Simulation summary

We ran DFT (r2SCAN) on LiSiBO₄ in I4̄ and found that its bulk modulus is 102 GPa. When SrZnGa2S5 in P1 is calculated with DFT (r2SCAN), the calculated band gap is 2.67 eV. When Li₅GaS₄ in P3₁21 is calculated with r2SCANh, the energy of formation is -1.39 eV per atom. When Y₂CuFeO₅ in P31m is calculated with r2SCAN+U, the bulk modulus is 140 GPa.